{"compound": "Nb5Ti2", "space_group": "C2/m", "system": "(110) surface plane, 9.0 Å thick film", "method": "PET-OMAD-S (machine-learned potential)", "surface formation energy [J/m2]": 2.12}